At the r2SCAN+rVV10 shifted to the HSE06 gap level, Tl₃PmTb₂S₆ [C2/m] shows a n (E ∥ a, λ = 589 nm) of 2.76, a RI at 589 nm (along b) of 2.76 and an index of refraction at 589 nm for light polarized perpendicular to the ab-plane of 2.83. According to DFT-r2SCAN, Rh2InGa2 [P4/mbm] has a nearest-neighbour bond length d(Rh–Ga) of 2.58 angstrom and a nearest-neighbour bond length d(Rh–In) of 2.74 angstrom.